Computed values

| Crystal | Symmetry | Functional | Result |
|---|---|---|---|
| YAu4GaAl2 | R-3m | DFT-r2SCAN | Ga 4p orbital occupancy per atom 2.4; occupied Ga 4p band center relative to the Fermi level -3.97 eV; Al 3p orbital occupancy per atom 2.3; occupied Al 3p band center relative to the Fermi level -4.15 eV |
| Ca4ScGa5 | P4/mmm | DFT-r2SCAN | Sc 3d orbital occupancy per atom 1.8; occupied Sc 3d band center relative to the Fermi level -1.88 eV; Ga 4s orbital occupancy per atom 1.5; occupied Ga 4s band center relative to the Fermi level -6.00 eV; Ga 4p orbital occupancy per atom 2.7; occupied Ga 4p band center relative to the Fermi level -1.72 eV |
| CsBiBrF3 | C2/m | DFT-r2SCAN | Br 4p orbital occupancy per atom 5.6; barycentre of the filled part of the Br 4p band referenced to the valence band edge E_v -0.59 eV; F 2p orbital occupancy per atom 5.7; barycentre of the filled part of the F 2p band referenced to the valence band edge E_v -3.09 eV |
| C23H24Cl2CoN5O2P | P1 | r²SCAN+rVV10 | N 2p orbital occupancy per atom 3.3; barycentre of the filled part of the N 2p band referenced to the valence band edge E_v -5.79 eV; H 1s orbital occupancy per atom 0.7; barycentre of the filled part of the H 1s band referenced to the valence band edge E_v -6.66 eV; Co 3d orbital occupancy per atom 7.3; barycentre of the filled part of the Co 3d band referenced to the valence band edge E_v -1.99 eV |